## AlLaCa$_{2}$N (P4/mmm), neutral calcium vacancy ($\mathrm{V_{Ca}}$), 30-atom simulation cell, with respect to the elemental phases
r2SCAN+SOC results
formation enthalpy: 2.45 eV

## Ca$_{2}$BN$_{2}$F (Pnma), (001) slab, thickness t = 14.9 Å
r2SCAN meta-GGA results
surface formation energy: 0.94 J/m2

## Pt$_{5}$Rh$_{6}$Ta (Cmmm), neutral antisite tantalum on the platinum sublattice ($\mathrm{Ta_{Pt}}$) (site 2 of 3), cell size N$_{atoms}$ = 36
OFR2 results
mean density of states in a window of roughly ±0.4 eV centred on E$_{F}$: 1.052 states/eV per atom

## scheelite-type ZrSiO$_{4}$, chromium-for-zirconium substitution ($\mathrm{Cr_{Zr}}$), 1/8 substitution
HSE06 hybrid DFT results
remark: doubtful
computed widest gap in the density of states around E$_{F}$: 1.435 eV
experimental value: undoped ZrSiO4 (body-centred tetragonal, I41/amd): band gap = 6.5 eV (approximate experimental value)

## MgCdI4 (P2/m)
r2SCAN+D3(BJ) results
cell volume per atom: 35.4 Å3/atom

## Ti5Zn4Al (P4/mmm), (101) surface, 8.3 Å film
HSE06 hybrid DFT results
net magnetic moment μ: 0.68 μB/atom

## Pd$_{3}$RhHf$_{4}$ (Pm), nickel-for-palladium substitution ($\mathrm{Ni_{Pd}}$) (site 2 of 3), 1/12 substitution
r2SCAN+rVV10 results
mean density of states in a window of roughly ±0.4 eV centred on E$_{F}$: 0.711 states/eV per atom

## Rh8Sn (I4/mmm), (001) surface, 3.8 Å film
PET-OMAD-S (machine-learned potential) results
surface formation energy: 2.24 J/m2

## wurtzite ZnS (P6$_{3}$mc), molybdenum-for-zinc substitution ($\mathrm{Mo_{Zn}}$), 1/18 substitution
HSE06 hybrid DFT results
substitutional energy: 3.56 eV

## HfPtPd2 (P4/mmm), neutral Hf-on-Pt antisite, 32-atom cell
DFT (PBEsol) results
remark: doubtful: the average over energy may be far from the value at the Fermi level itself, and can even change the other way
mean density of states in a window of roughly ±0.4 eV centred on E$_{F}$: 0.347 states/eV per atom

## CrRbI$_{3}$ (P$\bar{1}$)
DFT (PBEsol) results
cell parameter a: 6.720 angstrom
lattice parameter b: 7.869 angstrom
cell parameter along the c axis: 7.869 angstrom

## Ru$_{6}$YP$_{4}$ (P$\bar{6}$m2), neutral phosphorus vacancy ($\mathrm{V_{P}}$) (9-fold site), 33-atom simulation cell, with respect to the elemental phases
MACE-MPA-0 (machine-learned potential) results
formation enthalpy: 4.48 eV

## Bi$_{3}$Sr$_{4}$Ba$_{2}$O$_{2}$ (I4/mmm)
r2SCAN meta-GGA results
mean density of states in a window of roughly ±0.4 eV centred on E$_{F}$: 0.567 states/eV per atom

## ordered GaP$_{0.5}$Sb$_{0.5}$ (C2/m), (010) slab, thickness t = 3.7 Å
DFT-LDA results
remark: doubtful: it includes the strain energy of another functional's geometry
surface formation energy: 0.64 J/m2

## AgScCs$_{2}$F$_{6}$ (Fm$\bar{3}$m), (110) slab, thickness t = 12.6 Å
HSE06 hybrid DFT results
electron affinity: 2.69 eV

## y-Y$_{2}$Si$_{2}$O$_{7}$
HSE06 hybrid DFT results
computed widest gap in the density of states around E$_{F}$: 7.091 eV
computed HOMO-LUMO energy gap ΔE$_{HL}$: 7.091 eV

## In$_{3}$P$_{2}$Sb (P2$_{1}$), germanium-for-antimony substitution ($\mathrm{Ge_{Sb}}$), 1/4 substitution
r2SCAN meta-GGA results
computed HOMO-LUMO energy gap ΔE$_{HL}$: 0.000 eV

## Pt$_{3}$RhV$_{2}$ (Pmm2), (110) slab, thickness t = 8.7 Å
r2SCAN+SOC results
mean density of states in a window of roughly ±0.2 eV centred on E$_{F}$: 1.026 states/eV per atom

## RuBC (Amm2)
r2SCAN meta-GGA results
computed energy gap: 0.00 eV

## Sb$_{6}$Se$_{6}$Te$_{2}$S (Cm)
MACE-MPA-0+D3(BJ) (machine-learned potential) results
incompressibility: 30 GPa

## Fe$_{4}$Ti$_{3}$P$_{4}$ (Immm), vanadium-for-titanium substitution (6-fold site), 1/9 substitution
r2SCAN meta-GGA results
substitutional energy: 1.25 eV

## YGe (I4$_{1}$/amd), (001) slab, thickness t = 21.3 Å
DFT (PBEsol) results
work function: 2.66 eV

## Zn$_{2}$CoMn (P4mm), lithium-for-zinc substitution ($\mathrm{Li_{Zn}}$) (next to 4 Co and 8 Zn), 1/16 substitution
r2SCAN meta-GGA results
mean density of states in a window of roughly ±0.4 eV centred on E$_{F}$: 0.504 states/eV per atom
electron spin polarization in an energy window around E$_{F}$: -27.67 %
total spin moment m$_{s}$ of the cell: 9.54 μ_B
maximum local spin moment: 3.838 μ_B

## RhCo5Pt2 (I4/mmm), neutral Rh-on-Co antisite (next to 6 Co, 4 Pt and 2 Rh), 32-atom cell, from the pure elements
MACE-MPA-0 (machine-learned potential) results
formation enthalpy: 0.17 eV